First-principles data

At the DFT-r2SCAN level, TaCo₂B₃ (Pnma, #62) shows a net magnetization of 0.29 Bohr magnetons per atom.
At the DFT-r2SCAN level, LaMnFeSi₂ (P4/nmm, #129) shows a net magnetization of 0.00 Bohr magnetons per atom.
At the DFT-r2SCAN level, In₃Sb₅O₁₂ (I-43m, #217) shows a net magnetization of 0.00 Bohr magnetons per atom.
At the DFT-r2SCAN level, Pt₅HgP (P4/mmm, #123) shows a net magnetization of 0.00 Bohr magnetons per atom.
According to r2SCAN+rVV10, NaBiTe₂ (R-3m, #166) has a net magnetization of 0.00 Bohr magnetons per atom.
According to DFT-r2SCAN, orthorhombic barium orthosilicate has a net magnetization of 0.00 Bohr magnetons per atom.
According to r2SCAN+rVV10, MgTeO₄ (P2/c, #13) has a net magnetization of 0.00 Bohr magnetons per atom.
At the DFT-r2SCAN level, PuNiIn5 (P4/mmm) shows a net magnetization of 0.00 Bohr magnetons per atom.
According to HSEsol, half-Heusler TiPtGe has a net magnetization of 0.00 Bohr magnetons per atom.
At the DFT-r2SCAN level, Hf₂ZrO (Cmmm, #65) shows a net magnetization of 0.00 Bohr magnetons per atom.
According to r2SCAN+rVV10, sulvanite Cu3NbTe4 (P-43m) has a net magnetization of 0.00 Bohr magnetons per atom.
According to vdW-DF3-opt2, 4Hc-TaSe2 (P63mc) has a net magnetization of 0.00 Bohr magnetons per atom.
According to r2SCAN+rVV10, Pd₂Se₃ (Pmmn, #59) has a net magnetization of 0.00 Bohr magnetons per atom.
At the DFT-r2SCAN level, MgBe₃Te₄ (P-43m, #215) shows a net magnetization of 0.00 Bohr magnetons per atom.
According to r2SCAN+rVV10, tetragonal strontium bismuth tantalate has a net magnetization of 0.00 Bohr magnetons per atom.
At the r2SCAN+rVV10 level, Mg2ZrSn (P4/mmm) (remark: the magnetic order is undecided) shows a net magnetization of 0.00 Bohr magnetons per atom.
At the r2SCAN+rVV10 level, Rb₃Tl₇Bi₄ (C2/m, #12) shows a net magnetization of 0.00 Bohr magnetons per atom.
According to r2SCAN+rVV10, arsenic pentasulfide (P2₁/c, #14) has a net magnetization of 0.00 Bohr magnetons per atom.
At the r2SCAN+rVV10 level, La3As2O (Pnma) shows a net magnetization of 0.00 Bohr magnetons per atom.
At the DFT-r2SCAN level, kotoite (magnesium orthoborate) shows a net magnetization of 0.00 Bohr magnetons per atom.
At the DFT-r2SCAN level, BaMg₂O₃ (P-3m1, #164) shows a net magnetization of 0.00 Bohr magnetons per atom.
At the r2SCAN+rVV10 level, silicon diselenide (P2₁/c, #14) shows a net magnetization of 0.00 Bohr magnetons per atom.
At the DFT-r2SCAN level, HfMoO₄ (Cmmm, #65) (remark: the magnetic order is undecided) shows a net magnetization of 0.33 Bohr magnetons per atom.
At the r2SCAN+rVV10 level, AgCdAlTe₃ (C222₁, #20) shows a net magnetization of 0.00 Bohr magnetons per atom.